First-principles data

crystal	system	theory	remark	molecular ΔE_ads (negative for binding) [eV]
amorphous Si2N2O with 1.7 NH2, 3.4 OH and 3.4 NH per nm²	SiH3Cl adsorbed, 1.18 nm² cell	rev-vdW-DF2//r2SCAN+rVV10	not checked against measurements; one patch of a glass that a learned potential made; the slab has a lower form	-0.39
amorphous SiO2 with 4.1 OH per nm²	(cyclopentadienyl)trimethoxohafnium adsorbed on a full inhibitor layer of (dimethylamino)trimethylsilane (bound by SiMe3(NMe2) + H* → SiC3H9* + C2H7N; 2.8 per nm²), 1.45 nm² cell	r2SCAN+rVV10	not checked against measurements; one patch of a glass that a learned potential made; the slab has a lower form	-0.74
Mo (110), bare	MoCl5 adsorbed on a full inhibitor layer of acetic acid (bound by AcOH → C2H3O* + O* + ½ H2; 3.9 per nm²), less one molecule per cell,, 1.54 nm² cell	rev-vdW-DF2//r2SCAN+rVV10	not checked against measurements	-3.10
amorphous HfO2 surface with an OH density of 6.7 nm⁻²	tetrakis(ethylmethylamido)hafnium adsorbed on a full inhibitor layer of trimethoxy(propyl)silane (bound by Si(nPr)(OMe)3 + H* → SiC5H13O2* + CH4O; 2.5 per nm²), 1.19 nm² cell	ωB97M-V//r2SCAN+rVV10	not checked against measurements; one patch of a glass that a learned potential made	-0.85